r2SCAN gives Mn2CoBi3S6 (space group C2/m) (remark: doubtful) a bulk modulus of 73 GPa.